At the r²SCAN+rVV10 level, Sn(SCN)F (space group No. 62) shows a C44 of 9.3 GPa, a C55 of 11.6 GPa and a C66 of 8.2 GPa.
At the r²SCAN+rVV10 level, CuCrTe4 (space group P2/m) shows a C11 of 62.9 GPa, a C12 of 23.6 GPa, a C13 of 15.1 GPa, a C22 of 109 GPa, a C23 of 22.1 GPa and a C33 of 60.3 GPa.